Calculated properties

Task: estimate the r2SCAN on HSE06 geometries result for B on Al's site in wurtzite AlN in P63mc (charge +1, spin 1/2, about Cs symmetry, nucleus: Al with 4 N at 1.88 to 1.90 Å, 4.62 Å from the atom with the most spin, mean of 2 alike).
Answer: quadrupole coupling eQVzz/h of ²⁷Al 1.33 MHz and net spin on the atom (in its Voronoi cell) 0.004 electrons

Q: What does r2SCAN on HSE06 geometries give for Si on Al's site next to a vacancy of Al in α-Al2O3 in R-3c (charge -1, spin 1/2, about C1 symmetry, nucleus: Al with 6 O at 1.83 to 1.97 Å, 1.87 Å from the atom with the most spin)?
A: The quadrupole coupling eQVzz/h of ²⁷Al is -1.58 MHz and the net spin on the atom (in its Voronoi cell) is -0.007 electrons.